First-principles data

Compound, Symmetry, Case, Functional, Remark, Result
rhombohedral indium gallium arsenide In3GaAs4, R3m, "neutral H in an interstitial position (H_i), 48-atom cell, μi = μi(pure element)", r2SCAN, doubtful, defect formation enthalpy ΔHf 1.20 eV
tetragonal SnSi2As4, P-42m, -, r2SCAN, -, theoretical occupied-unoccupied gap 0.076 eV
NaCl-type HoSb, -, -, LDA, -, magnetization M 1.87 μ_B/atom
monoclinic In4Ga4SeTe7, Pm, "Ge-for-Ga substitution (Ge_Ga) (site 2 of 4), 1 of 8 replaced", LDA, doubtful: it includes the strain energy of another functional's geometry, substitutional energy 1.21 eV
rhombohedral Hf-Ni-Al compound HfNi4Al3, R-3m, "Ge-for-Al substitution (Ge_Al) (8-fold site), 1 of 12 replaced", r2SCAN, -, density of states N(E) averaged over approximately EF ± 0.4 eV 0.519 states/eV per atom
monoclinic tin titanium niobium sulfide SnTiNb2S8, Cm, "nanosheet, 2L", optPBE-vdW, -, density of states N(E) averaged over approximately EF ± 0.2 eV 0.415 states/eV per atom
MgSiO3 post-perovskite, -, "Bi-for-Si substitution (Bi_Si), with 16.7% bismuth", r2SCAN, -, "doped-site bond distance d_avg, averaged over the 6 nearest neighbours 2.373 angstrom; ΔV/V (per-atom volumes) 27.43 %"
cubic strontium iridium oxide Sr2Ir2O7, Fd-3m, "neutral Ir vacancy defect (v_Ir), calculated in a cell of 44 atoms", SOGGA11, -, density of states N(E) averaged over approximately EF ± 0.4 eV 0.759 states/eV per atom; spin polarisation in the vicinity of the Fermi level 4.86 %; net spin magnetic moment per cell 4.604 μB; largest local spin magnetic moment μ_spin 0.517 μB
TaOI2, -, "neutral I vacancy defect (v_I) (site 1 of 2) in a sheet, 32-atom cell, μi = μi(pure element)", r²SCAN+D3(BJ)-ATM, -, defect formation enthalpy ΔHf 2.99 eV
trigonal InAl5P2As4, P3m1, "neutral In vacancy defect (v_In), 48-atom cell, μi = μi(pure element)", PBEsol, -, defect formation enthalpy ΔHf 2.45 eV
AgTaN2, I-42d, -, r2SCAN, -, orientationally averaged effective hole mass (harmonic average) 0.882 m0
Lu2TiO5, Cmcm, "(001) surface, 5.1 Å film", r2SCAN, -, CBM depth below vacuum 1.43 eV